Simulation summary

| formula | symmetry | case | functional | remark | result |
|---|---|---|---|---|---|
| alpha-quartz SiO2 | P3221 | C on O's site, charge -1, spin 1/2, about C1 symmetry, nucleus: O with 2 Si at 1.59 to 1.64 Å, 2.81 Å from the atom with the most spin | r²SCAN on HSE06 geometries | - | e²qQ/h for ¹⁷O -4.98 MHz; Voronoi atomic spin population ρ 0.007 electrons |
| 3C-SiC | F-43m | W on C's site, charge +2, W relaxed off the site, no free-carrier scattering, 1e20 defects/cm³ | HSE06 (partly with r²SCAN force constants) + T-matrix and Boltzmann transport | the same calculation in r2SCAN missed its lab check on dopants that give free carriers; the defect's scattering is probably a little low; may not be converged in the phonon mesh; from a small supercell, whose images affect the defect strongly | 300 K lattice thermal conductivity with phonon MFPs boundary-limited to 20 nm 26.3 W/mK; 300 K lattice thermal conductivity with phonon MFPs boundary-limited to 100 nm 49.2 W/mK; 300 K lattice thermal conductivity with phonon MFPs boundary-limited to 1000 nm 68.9 W/mK |
| polar Pca2₁ phase of Hf0.5Zr0.5O2 with 12.5 cat.% Sc and 12.5 cat.% Nb | - | zero external stress, random alloy modelled by one Hf12Zr12Sc4Nb4O64 SQS | PBEsol | - | tr(ε^S)/3 (static, relative) 26.2; ε11^S (static, a = long axis) 23.1; static dielectric constant along b at fixed strain 28.7; static dielectric tensor component ε33 at fixed strain, with 3 along the polar axis c 26.7 |
| 5-atom Ta nucleus on an Ir(111) substrate | - | lowest-energy non-flat-lying structure | r²SCAN+rVV10 | the program warned about an electronic state | shortest Ta-Ta bond length in the cluster 2.67 angstrom; nearest-neighbour distance to surface Ir 2.50 angstrom; net Bader charge of the cluster 3.58 e; cluster-projected net spin moment, Hirshfeld scheme 0.0 Bohr magnetons; cluster/support interaction energy with the isolated cluster kept at its adsorbed geometry (positive for attraction) 21.14 eV |